Simulation summary

1. gamma-InSe (R3m), interstitial Si: r²SCAN+rVV10 with HSE06 band edges (remark: a lower state may be missing) upper limit of the stable charge-state range 2 e, minimum stable charge q_min 0.00 e
2. diamond cubic elemental silicon, Hf interstitial, charge +1, spin 3/2, about Td symmetry, nucleus: Si with 4 Si at 2.35 to 2.36 Å, 5.96 Å from the atom with the most spin, mean of 12 alike: DD-PBE0 on HSE06 geometries (remark: the isotropic part lacks core polarization) ²⁹Si isotropic hyperfine coupling constant -4.36 MHz, b(²⁹Si) (A∥ = a + 2b) -0.27 MHz
3. Ru (P63/mmc), free-standing 0.47 nm diameter [10-10] nanowire, 6 atoms per repeat, 300 K, current along the wire: r2SCAN meta-GGA (remark: not checked against measurements; magnetic here, unlike the bulk, perhaps spuriously; another spin state competes; a lower magnetic state may have been missed) ballistic conductance G_b 2.12 G₀, Sharvin conductance per unit area 0.947 ×10¹⁵ S/m², ballistic conductance per area normalized to the bulk value 0.674, electrical conductivity normalized to the bulk value for the same constant relaxation time 0.358, percentage of ballistic conductance carried by majority-spin electrons 53 %
4. AlHF adsorbed on the Rh(111) surface: rev-vdW-DF2 (remark: a bond is so stretched that an adsorbate may be little more than its pieces) d_min(Al–Rh), adsorbate Al to surface Rh 2.43 Å, d_min(H–Rh), adsorbate H to surface Rh 1.61 Å, d_Al–F of the adsorbed species 1.66 Å